We ran PBEsol on HSE06 geometries on Os on Ga's site in zinc-blende GaP (F-43m) (charge 0, spin 1/2, about C3v symmetry, nucleus: P with 4 Ga at 2.36 Å, 6.0 Å from the atom with the most spin, mean of 3 alike) (remark: the isotropic part lacks core polarization; in a test radical the isotropic part was over 25% off the all-electron value) and found that its isotropic ³¹P hyperfine coupling a is 73.5 MHz and its axial ³¹P hyperfine coupling b (A∥ = a + 2b) is 6.22 MHz.
We ran DD-PBE0 on HSE06 geometries on a substitutional C impurity at the P site neighboring a substitutional C impurity at the P site in zinc blende InP (#216) (charge +1, spin 1/2, about Cs symmetry, nucleus: P with 4 In at 2.54 to 2.61 Å, 4.88 Å from the atom with the most spin, mean of 2 alike) (remark: this charge is never the stable one; the isotropic part lacks core polarization) and found that its isotropic ³¹P hyperfine coupling a is 84.2 MHz and its axial ³¹P hyperfine coupling b (A∥ = a + 2b) is 8.87 MHz.